Simulation summary

When Co7Ge (space group #12) (double counting: fixed, bands: pbesol, kelvin: 600) is calculated with PBEsol+DMFT at 600 K with a fixed double counting, the magnetic ions' share of the states at the poorer edge of the gap by DMFT, taken as 0 if there is no gap or a wide band sets it is 0.00 %.